When the 108 O atoms in amorphous indium-gallium oxide (3:1 In:Ga) (quenched, defect-free, sample ID 1) is calculated with LAK on r2SCAN geometries (remark: such values missed their lab check; a learned potential made the glass), the mean abs(C_Q) of O-17 over all sites is 3.18 MHz, the average absolute ¹⁷O NQCC (C_Q) across the 49 sites bonded to 3 metal cations is 4.35 MHz and the average absolute ¹⁷O NQCC (C_Q) across the 59 sites bonded to 4 metal cations is 2.21 MHz.
When the 102 O atoms in amorphous oxide with a metal composition of In:Ga:Zn = 4:1:1 (quenched, defect-free, sample ID 1) is calculated with r²SCAN (remark: such values missed their lab check; a learned potential made the glass), the mean abs(C_Q) of O-17 over all sites is 3.28 MHz, the average absolute ¹⁷O NQCC (C_Q) across the 44 sites bonded to 3 metal cations is 4.52 MHz and the average absolute ¹⁷O NQCC (C_Q) across the 58 sites bonded to 4 metal cations is 2.34 MHz.
When the 90 O atoms in amorphous oxide with a metal composition of In:Ga:Zn = 1:1:2 (quenched, defect-free, sample ID 4) is calculated with LAK on r2SCAN geometries (remark: such values missed their lab check; a learned potential made the glass), the mean abs(C_Q) of O-17 over all sites is 3.30 MHz, the average absolute ¹⁷O NQCC (C_Q) across the 37 sites bonded to 3 metal cations is 4.20 MHz and the average absolute ¹⁷O NQCC (C_Q) across the 53 sites bonded to 4 metal cations is 2.67 MHz.
We ran r2SCAN with semicore states on the 96 O atoms in amorphous oxide with a metal composition of In:Ga:Zn = 4:2:3 (quenched, defect-free, sample ID 2) (remark: such values missed their lab check; a learned potential made the glass) and found that its mean abs(C_Q) of O-17 over all sites is 3.61 MHz, its average absolute ¹⁷O NQCC (C_Q) across the 40 sites bonded to 3 metal cations is 4.89 MHz and its average absolute ¹⁷O NQCC (C_Q) across the 56 sites bonded to 4 metal cations is 2.69 MHz.